formula & space group & system & method & remark & formation enthalpy [eV] \\
\hline
tetragonal Ti$_3$MnPt$_{12}$ & P4/mmm, tetragonal & point defect V$_{Ti}^{0}$ (site 1 of 2), 32-atom cell, from the pure elements & PBEsol & - & 3.92 \\
triclinic Cs$_2$Ag$_2$ZrS$_3$Se & P1, triclinic & point defect O$_{i}^{0}$, 36-atom cell, from the pure elements & MACE-MPA-0 (machine-learned potential) & - & -1.44 \\
RuNi4 & I4/m & neutral C interstitial, 30-atom cell, Ru-rich & r2SCAN+rVV10 & - & 0.79 \\
orthorhombic Y$_2$Cu$_3$Si & Fmmm, orthorhombic & point defect V$_{Si}^{0}$, 36-atom cell, from the pure elements & HSE06 & doubtful: it includes the strain energy of another functional's geometry & 2.23 \\
orthorhombic InGa$_5$Al$_2$N$_8$ & C222, orthorhombic & point defect Ga$_{Al}^{0}$, 32-atom cell, from the pure elements & HSE06 & - & 1.86 \\
tetragonal Ca$_2$MnNi$_4$As$_3$ & P-4m2, tetragonal & point defect V$_{Ni}^{0}$ (site 2 of 3), 30-atom cell, from the pure elements & r2SCAN+rVV10 & not the ground state; doubtful: it includes the strain energy of another functional's geometry & 0.63 \\
monoclinic Ta$_4$IrC$_2$ & P2$_1$/m, monoclinic & point defect V$_{Ta}^{0}$ (3-fold site), 28-atom cell, from the pure elements & PBEsol & - & 3.99 \\
La3MnGaSe7 & P63 & neutral Ga-on-La antisite, 24-atom cell, from the pure elements & PBEsol & not the ground state & 5.10 \\
hexagonal Ni$_2$Cu$_3$Al$_3$ & P-62m, hexagonal & point defect C$_{i}^{0}$, 24-atom cell, from the pure elements & SevenNet-0 (machine-learned potential) & - & 2.07 \\
Cs3KS2 & P-4m2 & neutral Cs vacancy (site 1 of 3), 24-atom cell, from the pure elements & HSE06 & doubtful: it includes the strain energy of another functional's geometry & 2.72 \\
trigonal Ga$_6$Al$_2$Se$_5$S$_3$ & P3m1, trigonal & point defect V$_{Se}^{0}$ (site 4 of 5), 48-atom cell, from the pure elements & rVV10 & - & 2.42 \\
tetragonal Nb$_5$Ga$_2$Sb & I4/mcm, tetragonal & point defect V$_{Nb}^{0}$ (11-fold site), 32-atom cell, from the pure elements & r2SCAN & - & 2.82 \\
ZnO & Pbca & neutral Zn interstitial, 32-atom cell, Zn-rich & r2SCAN+D3(BJ) & doubtful: it includes the strain energy of another functional's geometry & 2.91 \\
Na2ZnO2 & P21/c & neutral Na vacancy (site 1 of 2), 40-atom cell, from the pure elements & SevenNet-l3i5 (machine-learned potential) & - & 2.08 \\
RbKAgP & P21/m & neutral Rb-on-Ag antisite, 32-atom cell, from the pure elements & AM05 & doubtful: it includes the strain energy of another functional's geometry & 1.61 \\
YbPtSb & F-43m & neutral Yb-on-Pt antisite, 24-atom cell, from the pure elements & OFR2 & doubtful: it includes the strain energy of another functional's geometry & 1.86 \\
Hf5Ta2C7 & C2/m & neutral C vacancy (site 4 of 4), 42-atom cell, from the pure elements & r2SCAN+rVV10 & doubtful: it includes the strain energy of another functional's geometry & 1.56 \\
tetragonal SrTaIr$_2$Al & I-4m2, tetragonal & point defect Al$_{Ir}^{0}$, 25-atom cell, from the pure elements & PBEsol & - & 1.52 \\
TiMo2NbC4 & P-1 & neutral C vacancy (next to 3 Mo, 2 Nb and 1 Ti), 32-atom cell, from the pure elements & r2SCAN+D3(BJ)-ATM & - & -0.28 \\
tetragonal Sc$_4$MoAl$_3$ & I4/mmm, tetragonal & point defect V$_{Sc}^{0}$, 32-atom cell, from the pure elements & SevenNet-l3i5 (machine-learned potential) & - & 1.32 \\
rhombohedral Cd$_2$Zn$_3$SSe$_4$ & R3m, rhombohedral & point defect V$_{Cd}^{0}$ (next to 4 Se), 30-atom cell, from the pure elements & HSE06 & doubtful: it includes the strain energy of another functional's geometry & 3.90 \\
ReMo₃S₆Te₂ & #25 & Va_{S}⁰ (site 3 of 3), 24-atom cell, chemical potentials of the pure elements & r2SCAN & doubtful: it includes the strain energy of another functional's geometry & 3.18 \\
monoclinic MnGeCl$_4$ & C2/m, monoclinic & point defect V$_{Mn}^{0}$, 36-atom cell, from the pure elements & HSE06 & doubtful: it includes the strain energy of another functional's geometry & 4.72 \\
tetragonal Cs$_2$Sr$_2$PAs & P4mm, tetragonal & point defect V$_{Cs}^{0}$ (next to 1 P), 24-atom cell, from the pure elements & r2SCAN+rVV10 & doubtful: it includes the strain energy of another functional's geometry & 2.28 \\
trigonal SnPt$_2$S$_4$Se$_2$ & P3m1, trigonal & point defect V$_{S}^{0}$ (site 3 of 4), 36-atom cell, from the pure elements & r2SCAN+D3(BJ) & - & 1.91 \\
cubic BaSrAgSb & F-43m, cubic & point defect V$_{Ba}^{0}$, 32-atom cell, from the pure elements & HSE06 & doubtful: it includes the strain energy of another functional's geometry & 2.56 \\
trigonal Sc$_3$NiGa$_3$Si$_2$ & P31m, trigonal & point defect V$_{Si}^{0}$, 27-atom cell, from the pure elements & PBEsol & - & 1.41 \\
rhombohedral Mg$_2$CoZn$_3$ & R-3m, rhombohedral & point defect V$_{Mg}^{0}$, 24-atom cell, from the pure elements & PBEsol & - & 1.86 \\
HfTe2 & P-3m1 & neutral Te vacancy, under -2.4% of biaxial strain in the (0001) plane, 27-atom cell, Hf-rich & r2SCAN+rVV10 & doubtful: it includes the strain energy of another functional's geometry & 1.69 \\
tetragonal RuCuCo$_2$Al$_4$ & I4/mmm, tetragonal & point defect Cu$_{Ru}^{0}$, 32-atom cell, from the pure elements & r2SCAN & - & 1.14 \\
tetragonal La$_2$Cu$_3$GaGe$_4$ & P-4m2, tetragonal & point defect Ga$_{Ge}^{0}$ (site 3 of 3), 30-atom cell, from the pure elements & HSE06 & doubtful: it includes the strain energy of another functional's geometry & 0.08 \\
Heusler NbCo2Al & Fm-3m & neutral Co-on-Nb antisite, 32-atom cell, from the pure elements & PET-OMat-S (machine-learned potential) & - & 1.25 \\